{"compound": "cubic Ca₂FeO₆Te", "space_group": "No. 225", "method": "SevenNet-l3i5 (machine-learned potential)", "remark": "without LO-TO splitting", "maximum zone-center phonon frequency (no LO-TO splitting) [cm-1]": 735}
{"compound": "monoclinic Ge₃MoSi₃W₂", "space_group": "No. 8", "method": "SevenNet-0 (machine-learned potential)", "shear modulus (VRH average) [GPa]": 53.78, "Hill Young's modulus EH [GPa]": 146.8}
{"compound": "cubic Cd₂Zr", "space_group": "No. 227", "method": "PW91", "average DOS within approximately ±0.2 eV of the Fermi level [states/eV per atom]": 1.350}
{"compound": "Cd2ZnTe3", "space_group": "Cm", "system": "+1% uniaxial strain along [001]", "method": "DFT-PBE", "me* [m_0]": 0.06}
{"compound": "tetragonal Ba₂O₆ScTa", "space_group": "No. 123", "method": "PW91", "remark": "doubtful: it includes the strain energy of another functional's geometry", "formation energy [eV per atom]": -3.29}
{"compound": "HfZrN2", "space_group": "P4/mmm", "method": "vdW-DF", "volume per atom [Å^3/atom]": 12.3}
{"compound": "hexagonal ordered NbS₀.₅Se₁.₅", "space_group": "No. 187", "method": "DFT-PBE", "remark": "doubtful: it includes the strain energy of another functional's geometry", "formation energy [eV per atom]": -0.88}
{"compound": "trigonal CGe₂Si", "space_group": "No. 156", "method": "rev-vdW-DF2", "average DOS within approximately ±0.2 eV of the Fermi level [states/eV per atom]": 0.421, "average Fermi velocity [10⁵ m/s]": 6.135}
{"compound": "cubic CaSO₄ (calcium sulphate)", "space_group": "No. 216", "experiment": "CaSO4 (anhydrite, Cmcm): electronic permittivity = 2.5 (polycrystal, at optical frequencies), refractive index = 1.58 (at 589 nm, natural mineral), size of the birefringence = 0.044 (single crystal, average value for the natural mineral)", "method": "RPBE", "lowest q = 0 optical phonon frequency ν_opt (minus sign if imaginary) [cm-1]": -37.72, "average ε∞": 1.826, "long-wavelength refractive index n∞ averaged over polarisation directions": 1.351, "Δn (ne − no)": 0.000}
{"compound": "trigonal C₂FSc₃", "space_group": "No. 164", "system": "P-3m1 order with 17% unlike pairs", "method": "r²SCAN+rVV10", "remark": "doubtful: it includes the strain energy of another functional's geometry", "energy relative to the P3̄m1 ordering with 33% unlike pairs [meV/atom]": 343.0}
{"compound": "InGaSe2", "system": "sheet", "method": "PBEsol+D3", "lowest q = 0 optical phonon frequency ν_opt (minus sign if imaginary) [cm-1]": 44.17}
{"compound": "Zn3S2Te", "space_group": "I-4m2", "system": "-4.5% biaxial strain in the (001) plane", "method": "SevenNet-0 (machine-learned potential)", "remark": "without LO-TO splitting", "maximum zone-center phonon frequency (no LO-TO splitting) [cm-1]": 288}